Task: estimate the RPBE//r²SCAN+rVV10 result for the reaction O-H* + (O)2GaMe* → (O)3Ga* + CH4 (later ligand exchange; following O-H* + GaMe3 → O-GaMe2* + CH4 and then O-H* + O-GaMe2* → (O)2GaMe* + CH4; the grafted Ga is bonded to two O of the surface) on amorphous SiO₂ with a surface OH concentration of 4.1 per nm² (1.45 nm² supercell) (remark: r2SCAN+rVV10 missed its lab check on barriers; may be largely strain; one patch of a glass that a learned potential made).
Answer: forward reaction barrier, E_a,fwd 2.28 eV and E_b,rev referenced to the adsorbed products 1.06 eV

Q: What does RPBE//r²SCAN+rVV10 give for the reaction GeH2C4H9* → GeH2* + H* + CH2C(CH3)2(g) (β-hydride elimination; the group's β H atom goes to a surface Si atom that is three or more bonds from its site) at the two atoms of one dimer (Si-GeH2C4H9 and Si-H) on otherwise clean Si(001)-2×1 (2.36 nm² cell) (remark: not checked against measurements; a lower path may exist; the saddle covers only part of the step)?
A: The reaction barrier referenced to the starting point of the path is 1.05 eV, the E_b,rev referenced to the adsorbed products is 0.23 eV and the ΔE‡_overall, largest rise from any state to a subsequent one, desorption step included is 1.35 eV.